## aqueous conversion of [Cd(HPO4)(H2O)5] (distorted octahedral, singlet, ligand bound by 1 phosphoryl O, protonated at phosphoryl O) to [Cd(HPO4)(H2O)4] (trigonal bipyramidal, singlet, ligand bound by 1 phosphoryl O, protonated at phosphoryl O), balanced by liquid water; ligand, in any protonation state: phosphate
ωB97M-V/SMD//B3LYP-D4 with no outer waters results
remark: not checked against measurements
standard-state Gibbs free energy change (25 °C): -3.9 kJ/mol

## the aqueous conversion of [Ni(C7H3NO4)(H2O)3] (octahedral, triplet, ligand bound by 2 carboxyl O and 1 ring N) to [Ni(C7H3NO4)(H2O)4] (octahedral, triplet, ligand bound by 1 carboxyl O and 1 ring N), balanced by liquid water; ligand, in any protonation state: dipicolinate
PBE0-D3(BJ)/SMD//B3LYP-D4 with no outer waters results
remark: not checked against measurements
standard-state Gibbs free energy change (25 °C): 18.1 kJ/mol

## aqueous conversion of [Y(OH)3(H2O)4] (capped octahedral, singlet) to [Y(OH)3(H2O)3] (octahedral, singlet), reaction balanced with liquid water
LC-ωPBE-D3(BJ)/SMD//B3LYP-D4 with no outer waters results
remark: not checked against measurements
standard-state Gibbs free energy change (25 °C): -23.2 kJ/mol

## aqueous conversion of [Cr(C2H7NO)(H2O)5]³⁺ (octahedral, quartet, ligand bound by 1 alcohol O, protonated at amine N) to [Cr(C2H7NO)(H2O)4]³⁺ (octahedral, quartet, ligand bound by 1 alcohol OH and 1 amine N, protonated at coordinated alcohol O), balanced by liquid water; ligand, in any protonation state: ethanolamine
ωB97M-V/SMD//B3LYP-D4 with no outer waters results
remark: not checked against measurements
standard-state Gibbs free energy change (25 °C): 1.6 kJ/mol

## aqueous conversion of [Cu(C3H10N2)(H2O)3]²⁺ (square pyramidal, doublet, ligand bound by 2 amine N) to [Cu(C3H10N2)(H2O)2]²⁺ (square planar, doublet, ligand bound by 2 amine N), balanced by liquid water; ligand, in any protonation state: 1,3-diaminopropane
r2SCAN-D4/SMD//B3LYP-D4 with no outer waters results
remark: not checked against measurements; a structure keeps a stray imaginary mode
standard-state Gibbs free energy change (25 °C): 12.3 kJ/mol

## aqueous conversion of [Zr(NH2O)(OH)(H2O)5]²⁺ (distorted dodecahedral, singlet, ligand bound by 1 O on N and 1 amine N) to [Zr(NH2OH)(OH)2(H2O)4]²⁺ (pentagonal bipyramidal, singlet, ligand bound by 1 O on N, protonated at amine N), balanced by liquid water; ligand, in any protonation state: hydroxylamine
r2SCAN-D4/SMD//B3LYP-D4 with no outer waters results
remark: not checked against measurements
standard-state Gibbs free energy change (25 °C): 2.9 kJ/mol

## the aqueous conversion of [Sr(OH)2(H2O)6] (distorted square antiprismatic, singlet) to [Sr(OH)2(H2O)5] (capped trigonal prismatic, singlet), balanced by liquid water
ωB97M-V/SMD//B3LYP-D4 with no outer waters results
remark: not checked against measurements
standard-state Gibbs free energy change (25 °C): 2.0 kJ/mol

## aqueous conversion of [Ta(C2H4O2)(OH)3(H2O)] (octahedral, singlet, ligand bound by 2 alcohol O) to [Ta(C2H5O2)(OH)4] (octahedral, singlet, ligand bound by 1 alcohol O and 1 alcohol OH, protonated at coordinated alcohol O), balanced by liquid water; ligand, in any protonation state: ethylene glycol
ωB97M-V/SMD//B3LYP-D4 with 12 explicit outer waters and a learned potential's vibrations results
remark: not checked against measurements; unsure by about 10 kJ/mol
standard-state Gibbs free energy change (25 °C): 17.0 kJ/mol

## aqueous conversion of [Ni(NO3)(H2O)5]⁺ (octahedral, triplet, ligand bound by 1 O) to [Ni(NO3)(H2O)4]⁺ (octahedral, triplet, ligand bound by 2 O), balanced by liquid water; ligand, in any protonation state: nitrate
PBE0-D3(BJ)/SMD//B3LYP-D4 with no outer waters results
remark: not checked against measurements
standard-state Gibbs free energy change (25 °C): 9.5 kJ/mol

## aqueous conversion of [FeCl3(H2O)2]⁻ (trigonal bipyramidal, quintet) to [FeCl3(H2O)3]⁻ (octahedral, quintet), reaction balanced with liquid water
r2SCAN-D4/SMD//B3LYP-D4 with no outer waters results
remark: not checked against measurements
standard-state Gibbs free energy change (25 °C): 21.2 kJ/mol

## the aqueous conversion of [Pb(C2H2N3)(H2O)3]⁺ (distorted seesaw, singlet, ligand bound by 1 ring N) to [Pb(C2H2N3)(H2O)4]⁺ (square pyramidal, singlet, ligand bound by 1 ring N), balanced by liquid water; ligand, in any protonation state: 1,2,4-triazole
LC-ωPBE-D3(BJ)/SMD//B3LYP-D4 with no outer waters results
remark: not checked against measurements
standard-state Gibbs free energy change (25 °C): 7.4 kJ/mol

## aqueous conversion of [Fe(C2H3O3)(H2O)4]²⁺ (octahedral, sextet, ligand bound by 1 alcohol O and 1 carboxyl O, protonated at carboxyl O) to [Fe(C2H3O3)(H2O)4]²⁺ (octahedral, sextet, ligand bound by 1 alcohol OH and 1 carboxyl O, protonated at coordinated alcohol O), ligand, in any protonation state: glycolate
PBE0-D3(BJ)/SMD//B3LYP-D4 with no outer waters results
remark: not checked against measurements
standard-state Gibbs free energy change (25 °C): 5.1 kJ/mol

## aqueous conversion of [MoF6(H2O)] (capped trigonal prismatic, singlet) to [MoF6] (octahedral, singlet), reaction balanced with liquid water
LC-ωPBE-D3(BJ)/SMD//B3LYP-D4 with no outer waters results
remark: not checked against measurements
standard-state Gibbs free energy change (25 °C): -12.1 kJ/mol

## aqueous conversion of [Bi(NH3)3(H2O)3]³⁺ (roughly octahedral, singlet) to [Bi(NH3)3(H2O)2]³⁺ (square pyramidal, singlet), reaction balanced with liquid water
ωB97M-V/SMD//B3LYP-D4 with no outer waters results
remark: not checked against measurements
standard-state Gibbs free energy change (25 °C): 3.3 kJ/mol

## aqueous conversion of C8H5O4⁻ (singlet, protonated at carboxyl O) to C8H5O4⁻ (singlet, closed by a hydrogen bond from an acidic OH to another of its oxygens, protonated at carboxyl O), ligand, in any protonation state: phthalate
LC-ωPBE-D3(BJ)/SMD//B3LYP-D4 with no outer waters results
remark: not checked against measurements
standard-state Gibbs free energy change (25 °C): -23.0 kJ/mol

## aqueous conversion of [W(OH)5(H2O)]⁻ (octahedral, triplet) to [W(OH)5]⁻ (trigonal bipyramidal, triplet), reaction balanced with liquid water
ωB97M-V/SMD//B3LYP-D4 with 12 explicit outer waters and a learned potential's vibrations results
remark: not checked against measurements; unsure by about 10 kJ/mol
standard-state Gibbs free energy change (25 °C): 7.0 kJ/mol